First-principles data

Calculations on the reaction O-P(NMe2)2* + H2O → O-P(NMe2)(OH)* + HNMe2 (co-reactant's ligand exchange; following O-H* + P(NMe2)3 → O-P(NMe2)2* + HNMe2; the grafted P is bonded to one O of the surface) on OH-terminated α-cristobalite SiO2(101) with 4.9 OH nm⁻² as single silanols (1.63 nm² supercell) with transition-state theory on RPBE//r2SCAN+rVV10 (remark: r2SCAN+rVV10 missed its lab check on barriers; a higher saddle may lie on the way; a lower path may exist) yield a lg(r/s⁻¹) per vacant site for reaction from the gas phase at 100 °C and 1 Torr of -11.5, a lg(r/s⁻¹) per vacant site for reaction from the gas phase at 200 °C and 1 Torr of -8.4, a lg(r/s⁻¹) per vacant site for reaction from the gas phase at 300 °C and 1 Torr of -6.3, a lg(r/s⁻¹) per vacant site for reaction from the gas phase at 400 °C and 1 Torr of -4.9, a base-10 log of the elementary-step rate constant, in s⁻¹, from the adsorbed initial state at 100 °C of -5.1 and a base-10 log of the elementary-step rate constant, in s⁻¹, from the adsorbed initial state at 200 °C of -1.2.
With transition-state theory on r2SCAN+rVV10, we obtain for the reaction Ge-H* + AlMe3 → Ge-AlMe2* + CH4 (ligand exchange on a hydrogen-ended surface) on H-capped Ge(111) surface, one H per top-layer Ge atom (1.25 nm² surface cell) (remark: not checked against measurements) a log rate (base 10, s⁻¹ per free site) with the gas at 1 Torr as the initial state, at 100 °C of -5.7, a log rate (base 10, s⁻¹ per free site) with the gas at 1 Torr as the initial state, at 200 °C of -4.5, a log rate (base 10, s⁻¹ per free site) with the gas at 1 Torr as the initial state, at 300 °C of -3.7, a log rate (base 10, s⁻¹ per free site) with the gas at 1 Torr as the initial state, at 400 °C of -3.1, a log10[k(100 °C)/s⁻¹], starting from the adsorbed state of 0.8 and a log10[k(200 °C)/s⁻¹], starting from the adsorbed state of 3.1.